{"compound": "Ge3Si", "space_group": "P-4m2", "system": "+2% uniaxial strain along [001], other dimensions held", "method": "PBE", "energy relative to the unstrained cell [meV/atom]": 3.057, "uniaxial stress, positive in tension [GPa]": 2.302}
{"compound": "sinoite (disilicon dinitride oxide)", "system": "-3.6% biaxial strain in the (010) plane, other dimensions held", "method": "PBE", "theoretical smallest direct gap [eV]": 5.602}
{"compound": "yttrium gallium nitride Y5GaN6", "space_group": "P-6m2", "method": "PET-OMAD-S (machine-learned potential)", "bulk modulus [GPa]": 133}
{"compound": "barium iron titanium oxide BaFe2TiO6", "space_group": "R3", "method": "PBE", "theoretical band gap [eV]": 0.93}
{"compound": "magnesium lead oxide MgPbO2", "system": "sheet", "method": "HSE06@PBE", "theoretical smallest direct gap [eV]": 3.155}
{"compound": "scandium lead zirconium oxide Sc2PbZrO6", "space_group": "Pmn21", "system": "+3% uniaxial strain along [100]", "method": "PBE", "volume [Å³/atom]": 13.0}
{"compound": "Si3GeSn2", "space_group": "Imm2", "system": "+1.6% uniaxial strain along [001]", "method": "PBEsol", "density of states within about 0.2 eV of the Fermi level [states/eV per atom]": 0.120, "energy relative to the unstrained cell [meV/atom]": 1.555, "uniaxial stress, positive in tension [GPa]": 1.189}
{"compound": "MgVPCl", "space_group": "P4/mmm", "system": "-1.5% biaxial strain in the (001) plane", "method": "PBEsol", "largest spin moment on one atom [μB]": 2.478}